DFT results

- monoclinic Sr2Sc2O5 (strontium scandium oxide) [No. 12], at the lattice parameters of Ba2Sc2O5: WC computed smallest direct gap 3.431 eV
- tetragonal Mg2HgZnTe4 (magnesium mercury zinc telluride) [No. 115]: hybrid DFT (HSE06) computed smallest direct gap 1.811 eV, harmonic average of the effective mass of holes over crystal directions 0.309 m_0
- Rb2PI5 [I4mm]: hybrid DFT (HSE06) computed smallest direct gap 2.737 eV
- TiNiGe half-Heusler: hybrid DFT (HSE06) computed smallest direct gap 1.833 eV